Within PBEsol+D3, AlGa3Sb4 (No. 115) is found to have a ΔE_f of -0.11 eV/atom.
NaCl-type HgTe (at 0.5 GPa) was studied in DFT-PBEsol, where its density of electronic states g(E) within roughly 0.2 eV on either side of the Fermi level equals 0.552 states/eV per atom, its ⟨v_F⟩ equals 8.833 10⁵ m/s and its enthalpy relative to the P3221 phase equals 26.80 meV/atom.
Within revTPSS, PtPdSi2 (Pmc21) (+2% uniaxial strain along [001]) is found to have a density of electronic states g(E) within roughly 0.2 eV on either side of the Fermi level of 0.249 states/eV per atom.
Within DFT (LDA), a 2D slab of TaS2 is found to have a workfunction of 5.28 eV.
Experimentally, CuS (covellite, P63/mmc) has a formation enthalpy of -53.1 kJ/mol (298.15 K). Within rev-vdW-DF2, CuS (P63mc) is found to have a ΔE_f of -0.27 eV/atom.
Within DFT-PBEsol, La2ScInO6 (P21/c) (+2.4% biaxial strain in the (001) plane) is found to have a cell volume per atom of 13.8 Å^3/atom.
Within DFT-PBEsol, GaAgK2H6 (No. 225) (at 9 GPa) is found to have a cell volume per atom of 10.2 Å^3/atom.
In3ScN4 (No. 221) (-3% biaxial strain in the (001) plane) was studied in DFT-PBEsol, where its lowest Γ-point phonon frequency excluding acoustic modes (imaginary reported as negative) equals 78.75 cm⁻¹.
Within DFT (LDA), Sn2Cu3Ag3 (No. 187) is found to have a density of electronic states g(E) within roughly 0.2 eV on either side of the Fermi level of 0.268 states/eV per atom.
Within DFT (LDA), MoSnTe4 (P-6m2) is found to have a computed bandgap of 0.00 eV.
Within DFT-PBEsol, Zr3HfS8 (No. 166) is found to have a ΔE_f of -1.37 eV/atom.
SrGeCO (P3m1) was studied in PBE+D3(BJ), where its mass per unit volume equals 4.841 g/cm³, its mean NN distance equals 2.050 Å, its a equals 3.480 Å, its unit-cell edge length c equals 6.156 Å and its avg. NN distance at the Sr site (3 neighbors) equals 2.272 Å.
Within GFN1-xTB (tight binding), In5P2As3 (No. 160) is found to have a cell volume per atom of 27.4 Å^3/atom.
Ti3Hf2N5 (No. 12) was studied in DFT-PBE, where its density of electronic states g(E) within roughly 0.2 eV on either side of the Fermi level equals 0.398 states/eV per atom.
Ba3SSe2 (No. 187) was studied in PET-OMat-S+D3(BJ) (machine-learned potential), where its c44 equals 24.65 GPa.
Within DFT-r2SCAN, CoMgO2 (No. 31) (remark: not the ground state) is found to have a total magnetic moment per atom of 0.75 μB per atom.